First-principles data

With PBEsol, we obtain for Ti2NiAl3 in R-3m a calculated energy gap of 0.00 eV.